Simulation summary

According to r2SCAN ΔSCF on r2SCAN+rVV10 geometries, a Si atom (in C4H12N2Si; bonded to 2 N, and to N of the surface) of the adsorbed product of the step N-SiH(NMe2)2* + H → N-Si(NMe2)2* + H2 (earlier: SiH(NMe2)3 binds at N-H and loses NMe2 as HNMe2) on β-Si3N4(0001) termination carrying 6.0 NH2 + 6.0 NH per nm² (θ = 0.67 nm⁻²) (remark: not checked against measurements; the product may have lower forms) has a ΔBE(Si 2p3/2) relative to Si bonded to H and 3 N in gas-phase SiH(NMe2)3 of -1.43 eV, an initial-state part of the Si 2p3/2 shift (relative to Si bonded to H and 3 N in gaseous SiH(NMe2)3) of -0.06 eV and a final-state (screening) part of the Si 2p3/2 shift (relative to Si bonded to H and 3 N in gaseous SiH(NMe2)3) of -1.37 eV.
At the HSE06 ΔSCF on r2SCAN+rVV10 geometries level, a Si atom (bonded to 3 C and Cl) of intact adsorbed SiMe3Cl on hydroxylated monoclinic (-111) HfO2 with surface densities of 2.3 × 10¹⁴ cm⁻² terminal OH, 2.3 × 10¹⁴ cm⁻² bridging OH and 2.3 × 10¹⁴ cm⁻² H2O (θ = 0.76 nm⁻²) (remark: not checked against measurements) shows a Si 2p3/2 binding energy minus that of Si bonded to 3 C and one Cl in Si(CH3)3Cl gas of -0.34 eV.
At the r2SCAN ΔSCF on r2SCAN+rVV10 geometries level, a Si atom (in ClH2Si; bonded to 2 H and Cl, and to O of the surface) of reacted SiH2Cl2 (split into ClH2Si (on O) and Cl (on Al)) on hydroxylated α-Al2O3(1-102), with 4.1 terminal OH and 4.1 bridging OH per nm² (coverage 0.82 per nm²) (remark: not checked against measurements; other products may be lower) shows a Si 2p3/2 binding energy minus that of Si coordinated by 2 H and 2 Cl in gas-phase SiH2Cl2 of -0.64 eV, an initial-state contribution to the Si 2p3/2 core-level shift relative to Si bonded to 2 H and 2 Cl in gas-phase SiH2Cl2 of 0.25 eV and a Si 2p3/2 binding energy shift due to final-state effects (reference: Si attached to 2 H and 2 Cl in an isolated SiH2Cl2 molecule) of -0.89 eV.
According to r2SCAN ΔSCF on r2SCAN+rVV10 geometries, a surface Si atom (bonded to 3 Si, and to Pt of the adsorbate; 0.2 Å below the adsorbate-free surface's top heavy atom) beside intact adsorbed Pt(MeCp)Me3 on bare Si(100), with buckled dimers (p(2×2)) (coverage 0.85 per nm²) (remark: its lab check passed, but had no case like this; partly dissociated, with a bond stretched by over 18%; at best metastable, as a reacted form is lower) has a Si 2p3/2 core-level shift with respect to the substrate line of 0.49 eV, a Si 2p3/2 BE shift from the substrate line (initial-state part only) of 0.40 eV and a relaxation contribution to the Si 2p3/2 chemical shift with respect to the substrate peak of 0.09 eV.
At the HSE06 ΔSCF on r2SCAN+rVV10 geometries level, a Si atom (bonded to C and 2 Cl, and to 2 O of the surface) of intact adsorbed Si(nPr)Cl3 on ZrO2(-111) (monoclinic, hydroxylated, bridging OH at 4.5 nm⁻²) (θ = 0.75 nm⁻²) (remark: not checked against measurements; partly dissociated, with a bond stretched by over 18%; at best metastable, as a reacted form is lower; a bond of the surface opens) shows a core-level Si 2p3/2 binding-energy shift (relative to Si bonded to C and 3 Cl in gaseous Si(nPr)Cl3) of -1.80 eV.